Calculations on the (101) surface of YCoAl in Pnma with RPBE (remark: on (101), next to Al, Co and Y) yield a final-state energy EFS for N2 dissociation (adjacent fragments, RPBE) of -2.15 eV.
With r2SCAN, we obtain for SnPt6Ti in P4/mmm a net magnetic moment μ of 0.00 μ_B/atom.